formula	space group	method	result
TaTi₄N₄	I4/m	r2SCAN+DMFT at 600 K with no U on the anions	optical spectral weight ratio SW_DMFT/SW_band (0.5 eV cutoff) 98 %; daylight transmittance of a 10 nm film of the metal from dynamical mean-field theory 24 %; α_sol (flat surface, DMFT) 37.6 %; absorption coefficient at a wavelength of 5000 nm from dynamical mean-field theory 32.7 per μm; DMFT-calculated reflectivity R at λ = 5000 nm 88 %; energy gap of the paramagnetic phase in the DMFT optical-response calculation 0.0 eV
NbMgN₂	R3̄m	r2SCAN+DMFT at 600 K with no U on the anions	optical spectral weight ratio SW_DMFT/SW_band (0.5 eV cutoff) 94 %; daylight transmittance at a film thickness of 10 nm from dynamical mean-field theory 69.2 %; solar absorptivity of the planar metal surface from dynamical mean-field theory 55 %; absorption coefficient at a wavelength of 633 nm from dynamical mean-field theory 9.2 per μm; DMFT-calculated reflectivity R at λ = 633 nm 14 %; energy gap of the paramagnetic phase in the DMFT optical-response calculation 0.0 eV